{"formula": "Fe", "sg": "Fm-3m", "case": "(111) surface plane, 5.9 Å film", "xc": "PBE", "remark": "doubtful", "density of states within about 0.2 eV of the Fermi level [states/eV per atom]": 1.765}
{"formula": "WMo4", "sg": "I4/m", "xc": "r²SCAN", "density of states within about 0.2 eV of the Fermi level [states/eV per atom]": 0.521}
{"formula": "HfZr2N3", "sg": "P-3m1", "case": "(10-10) surface plane, 11.1 Å film", "xc": "LDA", "density of states within about 0.2 eV of the Fermi level [states/eV per atom]": 0.380}
{"formula": "WPb2", "sg": "P6222", "case": "(0001) surface, 7.6 Å film", "xc": "PBE", "density of states within about 0.2 eV of the Fermi level [states/eV per atom]": 1.193}
{"formula": "TaN", "sg": "P-62m", "case": "(10-10) surface plane, 16.6 Å film", "xc": "revPBE", "density of states within about 0.2 eV of the Fermi level [states/eV per atom]": 0.243}
{"formula": "PtPdSi2", "sg": "P2_1/m", "case": "(010) surface plane, 5.4 Å film", "xc": "PBE", "density of states within about 0.2 eV of the Fermi level [states/eV per atom]": 0.427}
{"formula": "GeSiC", "sg": "C2/m", "case": "(010) surface plane, 6.9 Å film", "xc": "PBEsol", "density of states within about 0.2 eV of the Fermi level [states/eV per atom]": 0.261}
{"formula": "HfZrTiN3", "sg": "Imm2", "case": "(010) surface plane, 9.0 Å film", "xc": "PBE", "density of states within about 0.2 eV of the Fermi level [states/eV per atom]": 0.467}
{"formula": "WCoB", "sg": "Pnma", "case": "(001) surface plane, 6.6 Å film", "xc": "PBE", "density of states within about 0.2 eV of the Fermi level [states/eV per atom]": 0.873}
{"formula": "alpha-MoB2", "sg": "P6/mmm", "xc": "r2SCAN+SOC", "density of states within about 0.2 eV of the Fermi level [states/eV per atom]": 0.476, "mean Fermi velocity [10⁵ m/s]": 6.667}
{"formula": "hexagonal MoP", "case": "(11-20) surface plane, 9.6 Å film", "xc": "PW91", "density of states within about 0.2 eV of the Fermi level [states/eV per atom]": 0.895}
{"formula": "AgCuPdSn", "sg": "Pmn2_1", "case": "(100) surface plane, 4.5 Å film", "xc": "MS2", "density of states within about 0.2 eV of the Fermi level [states/eV per atom]": 0.543}
{"formula": "tetragonal CsO2", "sg": "I4/mmm", "case": "(001) surface, 14.3 Å film", "xc": "PBE", "density of states within about 0.2 eV of the Fermi level [states/eV per atom]": 2.304}
{"formula": "1T-TiSe2", "case": "2D sheet, 2 layers", "xc": "optB86b-vdW", "density of states within about 0.2 eV of the Fermi level [states/eV per atom]": 0.287}
{"formula": "WPtPd", "sg": "Imm2", "case": "(100) surface plane, 4.1 Å film", "xc": "r²SCAN", "density of states within about 0.2 eV of the Fermi level [states/eV per atom]": 0.890}
{"formula": "Hf3Ge2", "sg": "P4/mbm", "xc": "PBE", "density of states within about 0.2 eV of the Fermi level [states/eV per atom]": 0.681}